Calculated properties

MACE-MPA-0 (machine-learned potential) predicts that Cd substituting for Zn (Cd_Zn) (site 3 of 3) in Ti2Zn5Sn [Pbam, orthorhombic] (1 in 20) has a ΔE_sub of 0.45 eV.

PBEsol gives neutral antisite I on the Br sublattice (I_Br) in a sheet of Bi2O2BrI (24-atom cell, from the pure elements) a formation energy of 0.37 eV.

HSE06 gives ErPdAsP [P4/nmm, tetragonal] a near-Fermi-level density of states (DOS, window half-width ≈ 0.4 eV) of 0.537 states/eV per atom, a spin polarization around the Fermi energy of -7.53 % and a largest local magnetic moment (spin contribution) of 3.025 μ_B.

HSE06 gives AcZn2VN4 [I-42m, tetragonal] a theoretical energy band gap of 2.39 eV.

HSE06 gives ScGaN2 [R-3m, rhombohedral] a cell parameter a of 3.109 angstrom, a unit cell dimension c of 14.85 angstrom, a density ρ of 5.719 g/cm³, a mean nearest-neighbour distance of 2.166 angstrom and a minimum interatomic distance of 2.151 angstrom.

SG4 predicts that Au substituting for Pd (Au_Pd) (site 3 of 3) in Pd5In6 [C2/m, monoclinic] (1 in 15) (remark: doubtful: it includes the strain energy of another functional's geometry) has a ΔE_sub of 0.92 eV.

PBEsol gives Y substituting for Zr (Y_Zr) (site 2 of 3) in Zr3TiSb2As2 [P3m1, trigonal] (1 in 12) a ΔE_sub of -0.34 eV.

LDA predicts that the (110) surface of Sr2MgZn [P4/mmm] (11.0 Å film) (remark: doubtful: it includes the strain energy of another functional's geometry) has a specific surface energy of 0.58 J/m².